Calculated properties

Pt-Ni compound PtNi3 [No. 166], (10-10) facet, 5.3 Å thick layer by PBEsol → density of states within about 0.2 eV of the Fermi level 1.729 states/eV per atom, spin polarisation near the Fermi level -71.29 %, largest spin moment on one atom 0.856 μB